Simulation summary

- Lu1 Mg1 (space group P-6m2), (11-20) surface, d$_{slab}$ = 4.9 Å: DFT-PBEsol calculated band gap 0.00 eV